Calculated properties

Calculations on a (010)-oriented surface of Mg$_7$Zn$_2$Al$_2$ in C2/m, No. 12 (film 8.2 angstroms in thickness) with r2SCAN yield an E$_{surf}$ of 0.85 J m-2.
With HSE06, we obtain for a (110)-oriented surface of KTlSe$_3$ in Cmc2$_1$, No. 36 (film 18.0 angstroms in thickness) an average nearest-neighbor distance of 2.727 Å, a slab thickness d between the centres of the outermost atoms of 17.37 Å and a min. internuclear distance of 2.350 Å.
With LDA, we obtain for Mg2HgSe3 in Cc (remark: doubtful: it includes the strain energy of another functional's geometry) an E$_{form}$ of -0.83 eV per atom.
Calculations on the (010) surface of Y2S3 in Pnma (3.8 Å film) with HSE06 yield a calculated E$_{gap}$ of 3.81 eV. In experiments on bulk Y2S3 (monoclinic, P21/m), the band gap is 2.58 eV.
With r2SCAN+SOC, we obtain for a sheet of SnSb3Te6 in Cm (2 layers) an average DOS within approximately ±0.2 eV of the Fermi level of 0.341 states/eV per atom.
With PBEsol, we obtain for a Cd$_{Zn}$ center (site 1 of 2) in Zn in R$\bar{3}$m, No. 166 (x_Cd = 8.33%) (remark: doubtful: the result may owe much to the strain of another method's geometry) an average DOS within approximately ±0.4 eV of the Fermi level of 0.207 states/eV per atom.
With PBEsol, we obtain for the (0001) surface of EuCd2Sb2 in P-3m1 (7.4 Å film) a spin polarization P close to the Fermi level of 94.53 % and a largest atomic spin magnetic moment of 6.897 μB.
Calculations on a V$_{Al}^{0}$ center (5-fold site) in LaAg$_2$Al$_2$ in P4/nmm, No. 129 (40-atom supercell) with r2SCAN yield an average DOS within approximately ±0.4 eV of the Fermi level of 0.568 states/eV per atom.
Calculations on a (11$\bar{2}$0)-oriented surface of V$_4$AuSiC$_2$ in P$\bar{6}$m2, No. 187 (film 7.3 angstroms in thickness) with SevenNet-l3i5 (machine-learned potential) yield an E$_{surf}$ of 2.65 J m-2.
Calculations on LaBiO$_2$Se in P2$_1$/m, No. 11 with r2SCAN yield an E$_{form}$ of -2.23 eV per atom.
With TASK, we obtain for Pd$_3$Cu$_3$Sn$_2$ in Pmm2, No. 25 an average DOS within approximately ±0.4 eV of the Fermi level of 0.323 states/eV per atom.
Calculations on a neutral Ni vacancy in TiNiSi in P-62m (27-atom cell) with HSEsol yield an average DOS within approximately ±0.4 eV of the Fermi level of 0.406 states/eV per atom.